Simulation summary

Task: estimate the ωB97M-V//r2SCAN+rVV10 result for the reaction H(g) + CH3* → CH2* + H2(g) (abstraction by a radical) at a surface Si atom on otherwise hydrogen-covered 4H-SiC(0001) (neighbouring Si site occupied by H, cell area 0.98 nm²) (remark: not checked against measurements).
Answer: adsorption energy before reaction, E(adsorbed) − E(separated) 0.04 eV, E(adsorbed products) − E(separated reactants), before desorption -0.09 eV and desorption energy of the gaseous product 0.04 eV

Task: estimate the RPBE//r2SCAN+rVV10 result for the reaction Si2H6(g) → Si2H5* + H* (dissociative adsorption; Si2H5 goes to the P atom and H to the Ge atom) at the two atoms of one dimer (bare Ge and bare P) on bare Ge(001)-2×1 surface (2.56 nm² surface cell) (remark: not checked against measurements).
Answer: adsorption energy before reaction, E(adsorbed) − E(separated) 0.11 eV and reaction energy with the separated reactants as the zero of energy, to the product -0.61 eV

Q: What does r2SCAN+rVV10 give for the etch step *Ta + *OH + HBr(g) → *Ta-Br + H2O(g) (HBr turning OH into H2O) on Ta2O5 (amorphous, OH surface density 4.7/nm²) (r(Ta–O) 1.86, 1.90, 1.93, 1.97, 2.16 and 2.17 Å in the initial state, 1.27 nm² cell) (remark: not checked against measurements; one patch of a glass that a learned potential made; the surface is metastable, as it has a lower form)?
A: The E_ads = E(surface + reactant) − E(surface) − E(reactant) is -0.45 eV, the overall reaction energy (isolated reactants to isolated products) is -0.31 eV, the ΔEr for the most favorable site identified (isolated reactants → isolated products) is -0.48 eV and the reaction energy ΔEr (free reactants to adsorbed products, desorption excluded) is -0.58 eV.

Q: What does r2SCAN+rVV10 give for the reaction O-H* + Ti(OiPr)4 → O-Ti(OiPr)3* + iPrOH (first ligand exchange) on hydroxylated monoclinic ZrO2 (-111) with terminal OH, bridging OH and H2O densities of 2.3, 2.3 and 2.3 nm⁻² respectively (1.33 nm² surface cell) (remark: not checked against measurements)?
A: The adsorption energy before reaction, E(adsorbed) − E(separated) is -2.65 eV, the reaction energy ΔE, separated reactants → separated products is -0.98 eV, the energy of the separated products relative to the separated reactants, at the best site found is -2.24 eV, the E(adsorbed products) − E(separated reactants), before desorption is -1.96 eV and the desorption energy of the gaseous product is 0.98 eV.

Task: estimate the r2SCAN+rVV10 result for the reaction AlMe3 → AlMe2* + Me* (dissociative adsorption) on clean tantalum (110) surface (1.23 nm² surface cell) (remark: not checked against measurements).
Answer: adsorption energy before reaction, E(adsorbed) − E(separated) -2.15 eV, reaction energy with the separated reactants as the zero of energy, to the product -2.92 eV and E_rxn at the most stable site found (product vs. separated reactants) -2.98 eV

Task: estimate the HSE06-D3(BJ)//r2SCAN+rVV10 result for the reaction O-H* + GaMe3 → O-GaMe2* + CH4 (first ligand exchange) on hydroxylated bixbyite In2O3(111) (3.4 bridging OH nm⁻²) (1.78 nm² surface cell) (remark: not checked against measurements).
Answer: adsorption energy before reaction, E(adsorbed) − E(separated) -1.56 eV, reaction energy ΔE, separated reactants → separated products -1.46 eV, energy of the separated products relative to the separated reactants, at the best site found -2.19 eV, E(adsorbed products) − E(separated reactants), before desorption -1.71 eV and desorption energy of the gaseous product 0.25 eV

Q: What does HSE06-D3(BJ)//r2SCAN+rVV10 give for the reaction O-Mn(iPr-amd)* + H2S → O-Mn(SH)* + HiPr-amd (co-reactant's ligand exchange; following O-H* + Mn(iPr-amd)2 → O-Mn(iPr-amd)* + HiPr-amd; the grafted Mn is bonded to one O and one OH of the surface; iPr-amd = N,N'-diisopropylacetamidinato) on hydroxylated α-cristobalite SiO2(101) with 4.9 single silanols per nm² (1.63 nm² surface cell) (remark: not checked against measurements)?
A: The adsorption energy before reaction, E(adsorbed) − E(separated) is -0.47 eV, the reaction energy ΔE, separated reactants → separated products is 0.36 eV, the energy of the separated products relative to the separated reactants, at the best site found is 0.15 eV, the E(adsorbed products) − E(separated reactants), before desorption is -1.55 eV and the desorption energy of the gaseous product is 1.91 eV.

Task: estimate the rev-vdW-DF2//r2SCAN+rVV10 result for the reaction Sb(CH3)3(g) → Sb(CH3)2* + CH3* (dissociative adsorption; Sb(CH3)2 goes to the P atom and CH3 to the In atom) at two bonded surface atoms (bare In and bare P) on clean InP(110) (1.47 nm² cell) (remark: not checked against measurements).
Answer: E(pre-reaction complex) − E(surface) − E(gas-phase reactant) -0.98 eV and E_rxn of the product vs. separated reactants -1.14 eV

Q: What does r2SCAN+rVV10 give for the reaction InMe3 → InMe2* + Me* (dissociative adsorption) on InAs(110) surface without adsorbates (1.57 nm² surface cell) (remark: not checked against measurements)?
A: The adsorption energy before reaction, E(adsorbed) − E(separated) is -1.26 eV and the reaction energy with the separated reactants as the zero of energy, to the product is -1.51 eV.

Q: What does r2SCAN+rVV10 give for the reaction CCTBA → CO* + C11H10Co2O5* (dissociative adsorption) on clean cobalt (0001) surface (0.84 nm² surface cell) (remark: not checked against measurements)?
A: The adsorption energy before reaction, E(adsorbed) − E(separated) is -2.86 eV, the reaction energy with the separated reactants as the zero of energy, to the product is -2.94 eV and the E_rxn at the most stable site found (product vs. separated reactants) is -4.73 eV.

Task: estimate the ωB97M-V//r2SCAN+rVV10 result for the reaction (O)2AlEt* + H2O → (O)2Al(OH)* + C2H6 (co-reactant's ligand exchange; following O-H* + AlEt3 → O-AlEt2* + C2H6 and then O-H* + O-AlEt2* → (O)2AlEt* + C2H6; the grafted Al is bonded to two O and one OH of the surface) on hydroxylated α-Al2O3(0001) surface (15.3 bridging OH nm⁻²) (1.37 nm² surface cell) (remark: not checked against measurements).
Answer: adsorption energy before reaction, E(adsorbed) − E(separated) -0.61 eV, reaction energy ΔE, separated reactants → separated products -1.52 eV, E(adsorbed products) − E(separated reactants), before desorption -1.79 eV and desorption energy of the gaseous product 0.27 eV

Task: estimate the rev-vdW-DF2//r2SCAN+rVV10 result for the etch step CF4(g) → CF3 (on 1 O) + F (on 1 Ge) (CF4 breaking its C-F bond) on bare rutile GeO2(110) (1.07 nm² cell) (remark: not checked against measurements; sensitive to the slab's thickness).
Answer: E_ads = E(surface + reactant) − E(surface) − E(reactant) -0.29 eV and product energy minus the sum of the isolated reactant energies -1.24 eV